Simulation summary

NbS2Cl2 (No. 12), 2D sheet, number of layers: 1 by SevenNet-0+D3(BJ) (machine-learned potential) -> energy of formation -1.11 eV per atom
Sc4ZnMgSe8 (No. 216) by PBEsol -> energy of formation -1.48 eV per atom